DFT results

With PET-OMat-S (machine-learned potential), we obtain for BeHg2S3 (beryllium mercury sulfide) (space group Imm2, orthorhombic) a lowest optical phonon at the zone centre (negative if imaginary) of 25.50 cm⁻¹, a mean lattice thermal conductivity at 300 K of 1.435 W/(m K) and a mean lattice thermal conductivity at 300 K with a single isotope of each element of 1.439 W/(m K).

With GGA-PBEsol, we obtain for Cs2PtCl2Br2 (space group Pmm2, orthorhombic) (-3% isotropic strain within the (001) plane) a lowest optical phonon at the zone centre (negative if imaginary) of 50.64 cm⁻¹, a mean electronic relative permittivity of 2.959 and a long-wavelength refractive index (mean over directions) of 1.720.

Calculations on chalcopyrite AgGaSe2 (space group I-42d, tetragonal) (+2.4% uniaxial strain parallel to [110]) with HSE yield a lowest optical phonon at the zone centre (negative if imaginary) of 30.11 cm⁻¹.

With SevenNet-0 (machine-learned potential), we obtain for LuGdO4 (lutetium gadolinium oxide) (space group Cm, monoclinic) a lowest optical phonon at the zone centre (negative if imaginary) of 88.07 cm⁻¹.